Computed values

Formula	Space group	Case	Method	Result
MgHg2SSe2	Immm	-	HSE06	DOS within ~0.2 eV of E$_F$ 0.191 states/eV per atom
osmium monoboride	I4$_1$md	-	BEEF-vdW	DOS within ~0.2 eV of E$_F$ 0.564 states/eV per atom; Fermi-surface average of v$_F$ 3.703 10⁵ m/s; direction-averaged Drude plasma frequency 4.910 eV; unscreened plasma energy in the basal plane 5.072 eV; Drude plasma energy ħω_p along the c axis 4.567 eV; ρ × λ (directional average) 9.341 10⁻¹⁶ Ω m²
Zn₂Au₂LuMg	P-3m1, trigonal	in the MgLaAu₂Zn₂ lattice	r2SCAN	DOS within ~0.2 eV of E$_F$ 0.413 states/eV per atom; direction-averaged Drude plasma frequency 6.341 eV; unscreened plasma energy in the basal plane 6.646 eV; Drude plasma energy ħω_p along the c axis 5.681 eV; ρ × λ (directional average) 11.25 10⁻¹⁶ Ω m²; ρ$_{0λ}$ within the basal plane 10.36 10⁻¹⁶ Ω m²
CuHfSi$_2$	P4/nmm	(001) in-plane biaxial strain of +1.2%	HSE06	DOS within ~0.2 eV of E$_F$ 0.325 states/eV per atom; strain energy per atom 3.448 meV/atom; mean biaxial stress (tension positive) 3.066 GPa
Pt4Cd	R-3m	-	HSE06	DOS within ~0.2 eV of E$_F$ 0.828 states/eV per atom
L10 PtV	-	-	r2SCAN	DOS within ~0.2 eV of E$_F$ 0.622 states/eV per atom; Fermi-surface average of v$_F$ 4.915 10⁵ m/s
copper dialuminide	Cmcm	fixed RhAl$_2$ cell	BEEF-vdW	DOS within ~0.2 eV of E$_F$ 0.378 states/eV per atom
AlMn$_3$Cr$_2$	P4/mmm	-	HSE06	DOS within ~0.2 eV of E$_F$ 0.219 states/eV per atom